[r2SCAN+rVV10] low-density a-SiO2, one N2 molecule, at the bottleneck of one simulation cell, within a ring of 8 Si and 8 O, centered 2.37 Å from the nearest atom of the unperturbed glass, shortest contact N···O 2.64 Å (remark: the glass is a bond-switching model): jump length across the barrier = 4.5 angstrom, greatest start-to-end displacement of an atom of the glass matrix in the activated hop = 0.3 angstrom, hopping barrier for that one jump from its shallower minimum, using coarser settings = 0.31 eV, single-hop migration barrier from the deeper site (coarser settings) = 0.73 eV